Calculated properties

- GaNbO4 (C2/m), +4.5% biaxial strain in the (010) plane: PET-MAD-S 1.6 (machine-learned potential) E_strained − E_unstrained 37.09 meV per atom, avg. in-plane stress (+ = tension) 9.153 GPa